DFT results

BiCuO3 (Pnma), holes in the valence band
functional: r²SCAN + SOC
remark: The undoped crystal's own electrons and holes change the coefficient by 10 μV/K or more up to 10¹⁸ per cm³ at 600 K and up to 10²⁰ at 900 K, and the second set's often at heavier doping and lower temperature too. Those values, of which some even have their sign reversed, hang on the gap, and on giving electrons and holes the same relaxation time. r2SCAN usually makes a gap too narrow. HSE06 gives these bands a gap of 1.58 eV
maximum PF/τ at 300 K: 12 ×10¹⁰ W/(m K² s)
maximum PF/τ at 600 K: 26 ×10¹⁰ W/(m K² s)
maximum PF/τ at 900 K: 34 ×10¹⁰ W/(m K² s)

Ba5TeS4 (C2/m), holes
functional: r²SCAN + SOC
maximum PF/τ at 300 K: 6.4 ×10¹⁰ W/(m K² s)
maximum PF/τ at 600 K: 12 ×10¹⁰ W/(m K² s)
maximum PF/τ at 900 K: 16 ×10¹⁰ W/(m K² s)

wurtzite BeTe, conduction electrons
functional: r²SCAN + SOC
maximum S²σ/τ at 300 K for abs(S) ≥ 100 μV/K: 43 ×10¹⁰ W/(m K² s)

BaNpO4(OH)·H2O (P-1), holes in the valence band
functional: HSE06 + SOC
maximum PF/τ at 300 K: 4.8 ×10¹⁰ W/(m K² s)
maximum PF/τ at 600 K: 5.1 ×10¹⁰ W/(m K² s)
maximum PF/τ at 900 K: 4.9 ×10¹⁰ W/(m K² s)

CuCd2GaTe4 (I-42m), conduction electrons
functional: r²SCAN + SOC
remark: The undoped crystal's own electrons and holes change the coefficient by 10 μV/K or more up to 10¹⁸ per cm³ at 900 K, and the second set's often at heavier doping and lower temperature too. Those values hang on the gap, and on giving electrons and holes the same relaxation time. r2SCAN usually makes a gap too narrow. HSE06 gives these bands a gap of 1.09 eV
maximum S²σ/τ at 300 K for abs(S) ≥ 100 μV/K: 1.1 ×10¹⁰ W/(m K² s)
maximum S²σ/τ at 600 K for abs(S) ≥ 100 μV/K: 12 ×10¹⁰ W/(m K² s)

Ba2LaSbO6 (C2/m), electrons
functional: r²SCAN + SOC
maximum S²σ/τ at 300 K for abs(S) ≥ 100 μV/K: 5.4 ×10¹⁰ W/(m K² s)

Ca(PF6)F (P-1), holes in the valence band
functional: HSE06 + SOC
remark: The holes are so heavy that they may hop rather than move in bands, which the calculation assumes
maximum PF/τ at 300 K: 11 ×10¹⁰ W/(m K² s)
maximum PF/τ at 600 K: 9.3 ×10¹⁰ W/(m K² s)
maximum PF/τ at 900 K: 8.7 ×10¹⁰ W/(m K² s)

Ba2Ga2SiO7 (P21), holes in the valence band
functional: HSE06 + SOC
remark: The holes are so heavy that they may hop rather than move in bands, which the calculation assumes
maximum PF/τ at 300 K: 7.1 ×10¹⁰ W/(m K² s)
maximum PF/τ at 600 K: 6.4 ×10¹⁰ W/(m K² s)
maximum PF/τ at 900 K: 5.4 ×10¹⁰ W/(m K² s)